Simulation summary

Cd2SnS3 (space group C2/c, no. 15) by rev-vdW-DF2 (remark: doubtful: it includes the strain energy of another functional's geometry) -> relative energy vs. Immm ordering -9.972 meV/atom
Na2GaI3 (space group C2/m), C2/m order by DFT-r2SCAN -> relative energy vs. Immm ordering 2.029 meV/atom
Ru2CuAl6 (space group C2/m), C2/m order by DFT-HSE06 (remark: doubtful: it includes the strain energy of another functional's geometry) -> relative energy vs. Immm ordering 0.913 meV/atom
MgSn2Se3 (space group C2/m, no. 12), C2/m-ordered by vdW-DF-cx (remark: doubtful: it includes the strain energy of another functional's geometry) -> relative energy vs. Immm ordering -2.929 meV/atom
SrCa2Te3 (space group C2/c, no. 15) by optPBE-vdW -> relative energy vs. Immm ordering -0.367 meV/atom
Sc3Sb2Te (space group C2/c, no. 15) by optB88-vdW (remark: doubtful: it includes the strain energy of another functional's geometry) -> relative energy vs. Immm ordering -0.173 meV/atom
Sn2GeSe3 (space group C2/m), C2/m order by DFT (LDA) (remark: doubtful: it includes the strain energy of another functional's geometry) -> relative energy vs. Immm ordering -1.932 meV/atom
BaSr2O3 (space group Immm, no. 71), Imm2-ordered by MACE-MPA-0 (machine-learned potential) -> relative energy vs. Immm ordering 0.000 meV/atom
Sc3SbTe2 (space group C2/m, no. 12), C2/m-ordered by vdW-DF2 (remark: doubtful: it includes the strain energy of another functional's geometry) -> relative energy vs. Immm ordering -2.025 meV/atom
MgZnLa2In2 (space group Cmme) by SCAN+rVV10 (remark: doubtful: it includes the strain energy of another functional's geometry) -> relative energy vs. Immm ordering 16.77 meV/atom
Y2S2Se (space group C2, no. 5) by SOGGA11 -> relative energy vs. Immm ordering 17.34 meV/atom
Ba2SrO3 (space group C2/m, no. 12), C2/m-ordered by DFT-r2SCAN -> relative energy vs. Immm ordering -0.681 meV/atom
Li2RuO3 (space group C2/m, no. 12), C2 ordering, 50% unlike pairs by RPA@r²SCAN -> relative energy vs. Immm ordering -6.986 meV/atom
Ba2SrCaP2O (space group Cmcm) by TPSS (remark: doubtful: it includes the strain energy of another functional's geometry) -> relative energy vs. Immm ordering -8.149 meV/atom
CaPb2Te3 (space group C2/c) by DFT-HSE06 -> relative energy vs. Immm ordering -0.158 meV/atom
NaIn2Br3 (space group C2/c, no. 15), C2 ordering, 56% unlike pairs by DFT-r2SCAN -> relative energy vs. Immm ordering 4.188 meV/atom
HfSn2SiO8 (space group Pmmn, no. 59) by r²SCAN-L (remark: doubtful: it includes the strain energy of another functional's geometry) -> relative energy vs. Immm ordering -21.18 meV/atom
Al3P2As (space group C2/c, no. 15) by LAK (remark: doubtful: it includes the strain energy of another functional's geometry) -> relative energy vs. Immm ordering 1.698 meV/atom
Eu2SnSeTe2 (space group Imm2) by DFT-r2SCAN (remark: doubtful: it includes the strain energy of another functional's geometry) -> relative energy vs. Immm ordering 3.058 meV/atom
Sr2CaMgCl8 (space group Cmmm) by DFT-r2SCAN -> relative energy vs. Immm ordering -2.575 meV/atom
Fe9Al2Ga (space group C2/m, no. 12), C2/m-ordered by DFT-r2SCAN (remark: doubtful: it includes the strain energy of another functional's geometry) -> relative energy vs. Immm ordering 0.161 meV/atom
Sr2SnS3 (space group C2/m, no. 12) by B3LYP (remark: doubtful: it includes the strain energy of another functional's geometry) -> relative energy vs. Immm ordering 5.722 meV/atom
CdSr2O3 (space group C2/m, no. 12) by DFT-r2SCAN -> relative energy vs. Immm ordering 5.538 meV/atom
In2GaSb3 (space group C2/c) by DFT-HSE06 (remark: doubtful: it includes the strain energy of another functional's geometry) -> relative energy vs. Immm ordering -1.593 meV/atom
Hf2SnGeO8 (space group Imm2) by SevenNet-0 (machine-learned potential) -> relative energy vs. Immm ordering 27.41 meV/atom
Cs3Au2I (space group C2/c, no. 15) by DFT-PBEsol -> relative energy vs. Immm ordering -0.519 meV/atom